DFT results

zinc-blende gallium phosphide (F$\bar{4}$3m), substitutional hafnium impurity at the gallium site ($\mathrm{Hf_{Ga}}$), q = +1, defect density 1×10²⁰ cm⁻³, without phonon-carrier scattering by PBEsol (partly with r²SCAN force constants) + T-matrix and Boltzmann transport (remark: the same calculation in r2SCAN missed its lab check on dopants that give free carriers; the defect's scattering is probably a little low; from a small supercell, whose images affect the defect strongly) -> average defect scattering rate of 0.5 THz phonons from the force-constant difference alone 0.039 ns⁻¹, average defect scattering rate of 1 THz phonons from the force-constant difference alone 0.75 ns⁻¹, average defect scattering rate of 1.5 THz phonons from the force-constant difference alone 5.7 ns⁻¹, average defect scattering rate of 2 THz phonons from the force-constant difference alone 33 ns⁻¹, average defect scattering rate of 3 THz phonons from the force-constant difference alone 55 ns⁻¹
zinc-blende indium arsenide, substitutional germanium impurity at the indium site ($\mathrm{Ge_{In}}$), q = +1, defect density 1×10²⁰ cm⁻³, without phonon-carrier scattering by PBEsol (partly with r²SCAN force constants) + T-matrix and Boltzmann transport (remark: the same calculation in r2SCAN missed its lab check on dopants that give free carriers; the defect's scattering is probably a little low; the host's gap nearly or wholly closes in this functional) -> average defect scattering rate of 0.5 THz phonons from the force-constant difference alone 0.020 ns⁻¹, average defect scattering rate of 1 THz phonons from the force-constant difference alone 1.2 ns⁻¹, average defect scattering rate of 1.5 THz phonons from the force-constant difference alone 30 ns⁻¹, average defect scattering rate of 2 THz phonons from the force-constant difference alone 36 ns⁻¹
monoclinic gallium oxide, substitutional hafnium impurity at the gallium site ($\mathrm{Hf_{Ga}}$), octahedral Ga position, defect charge +1, N$_{defect}$ = 1 x 10^20 cm^-3, carrier scattering of phonons omitted by HSE06 (partly with r²SCAN force constants) + T-matrix and Boltzmann transport (remark: the same calculation in r2SCAN missed its lab check on dopants that give free carriers; the defect's scattering is probably a little low) -> average defect scattering rate of 1.5 THz phonons from the force-constant difference alone 0.43 ns⁻¹, average defect scattering rate of 2 THz phonons from the force-constant difference alone 2.4 ns⁻¹, average defect scattering rate of 3 THz phonons from the force-constant difference alone 22 ns⁻¹, average defect scattering rate of 4 THz phonons from the force-constant difference alone 55 ns⁻¹, average defect scattering rate of 6 THz phonons from the force-constant difference alone 31 ns⁻¹
3C-silicon carbide (F$\bar{4}$3m), substitutional nitrogen impurity at the carbon site ($\mathrm{N_{C}}$), q = +1, defect density 1×10²⁰ cm⁻³, without phonon-carrier scattering by PBEsol (partly with r²SCAN force constants) + T-matrix and Boltzmann transport (remark: the same calculation in r2SCAN missed its lab check on dopants that give free carriers; the defect's scattering is probably a little low; the change in the bonds probably reaches beyond the atoms calculated) -> average defect scattering rate of 2 THz phonons from the force-constant difference alone 0.0015 ns⁻¹, average defect scattering rate of 3 THz phonons from the force-constant difference alone 0.0097 ns⁻¹, average defect scattering rate of 4 THz phonons from the force-constant difference alone 0.041 ns⁻¹, average defect scattering rate of 6 THz phonons from the force-constant difference alone 0.36 ns⁻¹, average defect scattering rate of 8 THz phonons from the force-constant difference alone 1.9 ns⁻¹, average defect scattering rate of 12 THz phonons from the force-constant difference alone 7.3 ns⁻¹
wurtzite aluminum nitride, substitutional iridium impurity at the aluminum site ($\mathrm{Ir_{Al}}$), q = +2, defect density 1×10²⁰ cm⁻³, without phonon-carrier scattering by r²SCAN + T-matrix and Boltzmann transport (remark: this method missed its lab check on dopants that give free carriers; the defect's scattering is probably a little low) -> average defect scattering rate of 2 THz phonons from the force-constant difference alone 0.53 ns⁻¹, average defect scattering rate of 3 THz phonons from the force-constant difference alone 3.8 ns⁻¹, average defect scattering rate of 4 THz phonons from the force-constant difference alone 26 ns⁻¹, average defect scattering rate of 6 THz phonons from the force-constant difference alone 70 ns⁻¹, average defect scattering rate of 8 THz phonons from the force-constant difference alone 98 ns⁻¹, average defect scattering rate of 12 THz phonons from the force-constant difference alone 90 ns⁻¹
boron nitride (BN) (F$\bar{4}$3m), substitutional hafnium impurity at the boron site ($\mathrm{Hf_{B}}$), q = +1, defect density 1×10²⁰ cm⁻³, without phonon-carrier scattering by r²SCAN + T-matrix and Boltzmann transport (remark: this method missed its lab check on dopants that give free carriers; the defect's scattering is probably a little low) -> average defect scattering rate of 3 THz phonons from the force-constant difference alone 1.4 ns⁻¹, average defect scattering rate of 4 THz phonons from the force-constant difference alone 5.4 ns⁻¹, average defect scattering rate of 6 THz phonons from the force-constant difference alone 49 ns⁻¹, average defect scattering rate of 8 THz phonons from the force-constant difference alone 340 ns⁻¹, average defect scattering rate of 12 THz phonons from the force-constant difference alone 220 ns⁻¹, average defect scattering rate of 16 THz phonons from the force-constant difference alone 140 ns⁻¹
β-silicon nitride, zinc in an interstitial position ($\mathrm{Zn_{i}}$), q = +2, defect density 1×10²⁰ cm⁻³, without phonon-carrier scattering by PBEsol (partly with r²SCAN force constants) + T-matrix and Boltzmann transport (remark: the same calculation in r2SCAN missed its lab check on dopants that give free carriers; the defect's scattering is probably a little low; this method makes the pure crystal's conductivity far too high; rough, as an atom is too loosely held to be harmonic) -> average defect scattering rate of 2 THz phonons from the force-constant difference alone 0.41 ns⁻¹, average defect scattering rate of 3 THz phonons from the force-constant difference alone 3.5 ns⁻¹, average defect scattering rate of 4 THz phonons from the force-constant difference alone 4.5 ns⁻¹, average defect scattering rate of 6 THz phonons from the force-constant difference alone 36 ns⁻¹, average defect scattering rate of 8 THz phonons from the force-constant difference alone 71 ns⁻¹, average defect scattering rate of 12 THz phonons from the force-constant difference alone 71 ns⁻¹
zinc-blende boron phosphide (F$\bar{4}$3m), magnesium in an interstitial position ($\mathrm{Mg_{i}}$), q = +2, defect density 1×10²⁰ cm⁻³, without phonon-carrier scattering by r²SCAN + T-matrix and Boltzmann transport (remark: this method missed its lab check on dopants that give free carriers) -> average defect scattering rate of 1.5 THz phonons from the force-constant difference alone 0.027 ns⁻¹, average defect scattering rate of 2 THz phonons from the force-constant difference alone 0.087 ns⁻¹, average defect scattering rate of 3 THz phonons from the force-constant difference alone 0.46 ns⁻¹, average defect scattering rate of 4 THz phonons from the force-constant difference alone 1.6 ns⁻¹, average defect scattering rate of 6 THz phonons from the force-constant difference alone 11 ns⁻¹, average defect scattering rate of 8 THz phonons from the force-constant difference alone 64 ns⁻¹
alpha-alumina, substitutional yttrium impurity at the aluminum site ($\mathrm{Y_{Al}}$), uncharged defects, concentration 1×10^20 cm^-3 by PBEsol (partly with r²SCAN force constants) + T-matrix and Boltzmann transport (remark: the same calculation in r2SCAN missed its lab check) -> average defect scattering rate of 2 THz phonons from the force-constant difference alone 0.65 ns⁻¹, average defect scattering rate of 3 THz phonons from the force-constant difference alone 4.1 ns⁻¹, average defect scattering rate of 4 THz phonons from the force-constant difference alone 20 ns⁻¹, average defect scattering rate of 6 THz phonons from the force-constant difference alone 150 ns⁻¹, average defect scattering rate of 8 THz phonons from the force-constant difference alone 120 ns⁻¹, average defect scattering rate of 12 THz phonons from the force-constant difference alone 140 ns⁻¹
zinc-blende Ge$_{0.5}$Si$_{0.5}$, substitutional calcium impurity at the silicon site ($\mathrm{Ca_{Si}}$), ordered approximant, 1e20 defects/cc, charge state 0, Ca in its relaxed off-site position by PBEsol (partly with r²SCAN force constants) + T-matrix and Boltzmann transport (remark: the same calculation in r2SCAN missed its lab check; rough, as its electronic state depends on the k-points; the real, disordered material conducts heat much less well; rough, as an atom is too loosely held to be harmonic; rough, as it relaxed to another structure than r2SCAN's; that move may be an artifact of one k-point; rough, as its distortion may be an artifact of one k-point; sensitive to a small gap between the defect's levels) -> average defect scattering rate of 0.5 THz phonons from the force-constant difference alone 0.63 ns⁻¹, average defect scattering rate of 1 THz phonons from the force-constant difference alone 27 ns⁻¹, average defect scattering rate of 1.5 THz phonons from the force-constant difference alone 230 ns⁻¹, average defect scattering rate of 2 THz phonons from the force-constant difference alone 160 ns⁻¹, average defect scattering rate of 3 THz phonons from the force-constant difference alone 150 ns⁻¹, average defect scattering rate of 4 THz phonons from the force-constant difference alone 120 ns⁻¹
cubic diamond (carbon), molybdenum in an interstitial position ($\mathrm{Mo_{i}}$), uncharged defects, concentration 1×10^20 cm^-3 by HSE06 (partly with r²SCAN force constants) + T-matrix and Boltzmann transport (remark: the same calculation in r2SCAN missed its lab check; from a small supercell, whose images affect the defect strongly) -> average defect scattering rate of 4 THz phonons from the force-constant difference alone 0.36 ns⁻¹, average defect scattering rate of 6 THz phonons from the force-constant difference alone 1.9 ns⁻¹, average defect scattering rate of 8 THz phonons from the force-constant difference alone 6.1 ns⁻¹, average defect scattering rate of 12 THz phonons from the force-constant difference alone 41 ns⁻¹, average defect scattering rate of 16 THz phonons from the force-constant difference alone 200 ns⁻¹, average defect scattering rate of 24 THz phonons from the force-constant difference alone 160 ns⁻¹
ZnInGaO4 (R3m), Na on Ga's site, ordered model, charge -2, no free-carrier scattering, 1e20 defects/cm³ by PBEsol (partly with r²SCAN force constants) + T-matrix and Boltzmann transport (remark: the same calculation in r2SCAN missed its lab check on dopants that give free carriers; the defect's scattering is probably a little low; the real, disordered material conducts heat much less well) -> average defect scattering rate of 0.5 THz phonons from the force-constant difference alone 0.027 ns⁻¹, average defect scattering rate of 1 THz phonons from the force-constant difference alone 0.42 ns⁻¹, average defect scattering rate of 1.5 THz phonons from the force-constant difference alone 2.4 ns⁻¹, average defect scattering rate of 2 THz phonons from the force-constant difference alone 33 ns⁻¹, average defect scattering rate of 3 THz phonons from the force-constant difference alone 64 ns⁻¹, average defect scattering rate of 4 THz phonons from the force-constant difference alone 77 ns⁻¹